CaFeO4Y in Cmc21, no. 36, (131) surface
functional: r2SCAN+U
surface energy: 1.12 J/m²

In3Li3Pt2 in P-4m2, no. 115, (101) surface
functional: DFT (r2SCAN)
surface energy: 0.83 J/m²

AgAlMg in Cmcm, no. 63, (101) surface
functional: DFT (r2SCAN)
surface energy: 0.97 J/m²

lithium beryllium silicate (Li2BeSiO4) in I-4, no. 82, (101) surface
functional: DFT (r2SCAN)
remark: may be polar
surface energy: 1.46 J/m²

yttrium oxide fluoride (YOF) in C2/c, no. 15, (110) surface
functional: DFT (r2SCAN)
surface energy: 1.06 J/m²

LaNaO6Rh2 in Pmn21, no. 31, (110) surface
functional: DFT (r2SCAN)
surface energy: 1.36 J/m²

CsFeF6 in Cmmm, (111) surface
functional: r2SCAN+U
remark: perhaps lowered by a distortion
surface energy: 0.12 J/m²

HfO6Si2 in C2/c, no. 15, (11-1) surface
functional: DFT (r2SCAN)
surface energy: 1.07 J/m²

shandite-type Co3InS2Sn, (01-12) surface, ISPIN = 1
functional: DFT (r2SCAN)
remark: may be polar
surface energy: 1.16 J/m²

ErFe2Mn4Sn6 in Cmm2, no. 35, (001) surface
functional: DFT (r2SCAN)
surface energy: 0.89 J/m²

Ca4PbTe5 in R-3m, no. 166, (10-17) surface
functional: r2SCAN+rVV10
surface energy: 0.49 J/m²

LiGa6Si in Imm2, (031) surface
functional: r2SCAN+rVV10
remark: perhaps lowered by a distortion
surface energy: 0.95 J/m²

MoTc4Si3 in C2/m, (112) surface
functional: DFT (r2SCAN)
surface energy: 2.31 J/m²

AgCs3 in P21/m, no. 11, (100) surface
functional: DFT (r2SCAN)
surface energy: 0.06 J/m²

BiNb3SbTe5 in Fmm2, no. 42, (110) surface
functional: r2SCAN+rVV10
surface energy: 1.21 J/m²

Fe2Ni in P-3m1, no. 164, (11-20) surface
functional: DFT (r2SCAN)
surface energy: 2.32 J/m²